In₂GaAsPSb (Cm, no. 8) (shear strain of +2.25% between the [100] and [010] directions) was studied in DFT (PBEsol) (remark: without LO-TO splitting), where its top zone-centre optical mode equals 336 cm⁻¹.

ScInSb₂S₆ (R3m, no. 160) (+3% biaxial strain parallel to (0001)) was studied in r2SCAN+rVV10, where its strain along the (0001) plane normal equals -2.517 %.